According to DFT (PBEsol), an aluminum interstitial defect in MgO (magnesium oxide) (No. 225) (charge state +3) has a nearest-neighbor Al–O distance (4 O atoms) of 1.73 Å, a k_stretch(Al–O) for the 4 nearest O atoms of 18.6 eV/Å², a nearest-neighbor Al–Mg distance (4 Mg atoms) of 2.32 Å and a k_stretch(Al–Mg) for the 4 nearest Mg atoms of 9.7 eV/Å².

At the DFT (r2SCAN) level, aluminum incorporated on the tin sublattice in rutile tin dioxide (No. 136) (charge state -1) shows a nearest-neighbor Al–O distance (4 O atoms) of 1.96 Å, a k_stretch(Al–O) for the 4 nearest O atoms of 2.1 eV/Å², an Al–O distance (5th to 6th nearest O atoms) of 1.98 Å and a k_stretch(Al–O) for the 5th–6th nearest O of 1.0 eV/Å².

According to DFT (PBEsol), aluminum incorporated on the indium sublattice in bixbyite indium oxide (In site with S₆ symmetry, charge state +2) has a d(Al–O) to the closest O atom of 1.85 Å, a distance between Al and its 2nd closest neighboring O atom of 1.86 Å, an Al–O distance (3rd nearest O atom) of 1.89 Å, an Al–O distance (4th nearest O atom) of 2.00 Å, an Al–O distance (5th nearest O atom) of 2.03 Å and an Al–O distance (6th nearest O atom) of 2.07 Å.

According to hybrid DFT (HSE06), sapphire (alumina) has a nearest-neighbor Al–O distance (3 O atoms) of 1.85 Å, a k_stretch(Al–O) for the 3 nearest O atoms of 6.4 eV/Å², an Al–O distance (4th to 6th nearest O atoms) of 1.97 Å and a k_stretch(Al–O) for the 4th–6th nearest O of 1.4 eV/Å².